First-principles data

| compound | case | functional | remark | result |
|---|---|---|---|---|
| H-terminated Si₀.₅Ge₀.₅(100)-(2×1) (one H per dimer atom) | surface Si atom (bonded to 3 Ge, and to W of the adsorbate; 0.1 Å below the adsorbate-free surface's top heavy atom) beside the adsorbed product of the step Si-H* + WF6 → Si-WF5* + HF, coverage 0.82 per nm² | PBEsol ΔSCF on r²SCAN+rVV10 geometries | its lab check passed, but had no case like this; one random arrangement of the alloy; the product may have lower forms; less sure, as electrons probably drifted into a level that the hole pulls down | core-level Si 2p3/2 binding energy (from the vacuum level of the adsorbate-free surface, calibrated to one measured line) 104.19 eV; core-level Si 2p3/2 binding-energy shift (relative to the substrate's own line) 0.11 eV |
| bare cubic TaN(100), distorted | Mo atom (in ClMoO2; bonded to 2 O and Cl, and to N and Ta of the surface) of the adsorbed product of the step MoO2Cl2 → MoO2Cl* + Cl*, coverage 0.65 per nm² | r²SCAN on r²SCAN+rVV10 geometries | the thin slab distorts; the surface is metastable, as it has a lower form; the program warned about the relaxation's electronic state; the product may have lower forms | Bader charge of Mo (ground state) 1.40 e; Bader charge of Mo (with the core hole, counting its charge) 1.03 e; adsorbate's gain of Bader electrons with the core hole (which overstates the charge transfer) 1.19 |
| silicon–hydrogen bond cleavage in SiH₂(OH)-H by HF under aqueous conditions | 3 further explicit waters, etchant at 1 mol/L, associative path | ωB97M-V/SMD//B3LYP-D4 | this method missed its lab check | Gibbs energy barrier at 25 °C (largest rise from the reactants or any minimum reached first) 64.2 kJ/mol; log10 of the Eyring rate per bond in s⁻¹ (25 °C, 1 mol/L of etchant) 1.5; log10 of the second-order Eyring rate constant per bond in L mol⁻¹ s⁻¹ (25 °C, dilute limit) 1.5 |
| orthorhombic Hf₀.₅Zr₀.₅O₂ thin film between (111)-oriented TiN electrodes, with 5.6 additional oxygen atoms per square nanometer | O atom (bonded to 3 Ti at 2.20 to 2.27 Å and 2 Zr at 2.30 to 2.37 Å; 3.0 Å from the defect's centre; 1.4 Å outside the electrode's outer plane that the polarization points away from) at N on O's site (1.3 Å outside the electrode's outer plane that the polarization points away from) in a stack | LAK ΔSCF on r²SCAN geometries | atoms' shifts narrowly missed their lab check; one small model of the interface; the oxide has a head-to-head domain wall; the shift's zero is unsure by a few tenths of an eV | core-level O 1s binding-energy shift (relative to the mean line 3 to 5.5 Å from the metal in the orthorhombic Hf0.5Zr0.5O2 without the defect) -0.36 eV |